Computed values

We ran r2SCAN meta-GGA on Zr2Ru4PbSn (113) (P4/mmm) and found that its surface formation energy is 2.10 J m-2.
We ran r2SCAN meta-GGA on the (211) surface of Lu12Zr11PO41N (Cm) (remark: perhaps lowered by a distortion) and found that its surface formation energy is 1.28 J m-2.
We ran DFT (PBEsol) on ZrFe24Ni23 (Fmmm) and found that its average volume per atom is 11.0 Å^3/atom.
We ran HSE06 hybrid DFT on Sr7Ag24BeF48 (Cm) and found that its theoretical electronic band gap is 0.00 eV.
When KCa4P2Br3 (R-3m) is calculated with HSE06 hybrid DFT, the theoretical minimum direct band gap is 2.47 eV.
When SrCa3Mn8O16 (Pmn21) is calculated with r2SCAN+U, the G-modulus is 73 GPa and the E is 186 GPa.
We ran r2SCAN meta-GGA on Ti17Ir18Si (P4/mmm) and found that its E_f is -0.95 eV per atom.
When tetragonal BaC2 (I4/mmm) is calculated with PBE0, the theoretical electronic band gap is 3.60 eV.